* clean GaN(101̄0), surface Ga atom (bonded to 3 N, and to N of the adsorbate; level with the adsorbate-free surface's top heavy atom; Ga-N 1.86 to 2.00 Å, Ga-adsorbate N 2.15 Å) beside the adsorbed product of the step NH3 → NH2* + H* (NH3 dissociates at a bond to H), at a coverage of 1.01/nm²: PBEsol ΔSCF on r²SCAN+rVV10 geometries (remark: its lab check passed, but had no case like this; its calibration, in a metal, may not carry over; the product may have lower forms) core-level Ga 2p3/2 binding energy (from the vacuum level of the adsorbate-free surface, calibrated to one measured line) 1121.79 eV
* clean TiN(100), Ga atom (in ClGa; bonded to Cl) of reacted GaCl3 (split into ClGa (on Ti) and 2 × Cl (on Ti)), at a coverage of 0.86/nm²: RPBE ΔSCF on r²SCAN+rVV10 geometries (remark: its lab check passed, but had no case like this; its calibration, in a metal, may not carry over; other products may be lower) core-level Ga 2p3/2 binding energy (from the Fermi level, calibrated to one measured line) 1117.77 eV
* hydroxylated w-ZnO(101̄0), 3.0 OH_t + 3.0 OH_b + 3.0 H₂O per nm², Ga atom (in C2H6Ga; bonded to 2 C, and to 2 O of the surface) of the adsorbed product of the step O-H* + GaMe3 → O-GaMe2* + CH4, at a coverage of 0.75/nm²: HSE06 ΔSCF on r²SCAN+rVV10 geometries (remark: its lab check passed, but had no case like this; its calibration, in a metal, may not carry over; the product may have lower forms) core-level Ga 2p3/2 binding energy (from the vacuum level of the adsorbate-free surface, calibrated to one measured line) 1121.85 eV
* bare β-Ga₂O₃ (010) surface, surface Ga atom (bonded to 3 O, and to I of the adsorbate; 0.1 Å below the adsorbate-free surface's top heavy atom; one of 2 alike) beside reacted SiH2I2 (split into SiH2 (on O) and 2 × I (on Ga)), at a coverage of 0.73/nm²: HSE06 ΔSCF on r²SCAN+rVV10 geometries (remark: its lab check passed, but had no case like this; the surface is metastable, as it has a lower form; its calibration, in a metal, may not carry over; other products may be lower) core-level Ga 2p3/2 binding energy (from the vacuum level of the adsorbate-free surface, calibrated to one measured line) 1123.64 eV
* (111)-oriented CoSi₂ with a bare surface ending in the atomic planes Si, Co, Si, Ga atom (in a molecule with no bond to the surface; bonded to 3 C) of intact adsorbed GaEt3, at a coverage of 0.91/nm²: r²SCAN ΔSCF on r²SCAN+rVV10 geometries (remark: its lab check passed, but had no case like this; its calibration, in a metal, may not carry over; at best metastable, as a reacted form is lower; a charge-transfer final state, so the main line may lie higher) core-level Ga 2p3/2 binding energy (from the Fermi level, calibrated to one measured line) 1115.05 eV
* bare W(110), Ga atom (bonded to 3 C, and to 3 W of the surface) of intact adsorbed GaEt3, coverage 0.88 per nm²: r²SCAN ΔSCF on r²SCAN+rVV10 geometries (remark: its lab check passed, but had no case like this; its calibration, in a metal, may not carry over; at best metastable, as a reacted form is lower) core-level Ga 2p3/2 binding energy (from the Fermi level, calibrated to one measured line) 1115.96 eV
* clean GaAs(110), surface Ga atom (bonded to 3 As, and to O of the adsorbate; 0.4 Å below the adsorbate-free surface's top heavy atom; one of 2 alike) beside intact adsorbed O3, at a coverage of 0.74/nm²: r²SCAN ΔSCF on r²SCAN+rVV10 geometries (remark: its lab check passed, but had no case like this; its calibration, in a metal, may not carry over; at best metastable, as a reacted form is lower; a bond of the surface opens) core-level Ga 2p3/2 binding energy (from the vacuum level of the adsorbate-free surface, calibrated to one measured line) 1122.09 eV
* bare amorphous Al2O3, Ga atom (in C2H6Ga; bonded to 2 C, and to 2 O of the surface) of reacted GaMe3 (split into C2H6Ga (on O) and CH3 (on Al)), coverage 0.90 per nm²: HSE06 ΔSCF on r²SCAN+rVV10 geometries (remark: its lab check passed, but had no case like this; one small patch, and a learned potential made the glass; its calibration, in a metal, may not carry over; other products may be lower) core-level Ga 2p3/2 binding energy (from the vacuum level of the adsorbate-free surface, calibrated to one measured line) 1122.94 eV